| compound | symmetry | system | method | surface energy per unit area [J/m²] |
|---|---|---|---|---|
| AlHo4S2 | Cmcm | (023) surface | r2SCAN+rVV10 | 1.2 |